According to MACE-MPA-0 (a learned potential that was trained on PBE), at its own relaxed structure and not DFT's, Cu3Au-type PtCu3 has a mean atomic volume of 13.0 Å³/atom.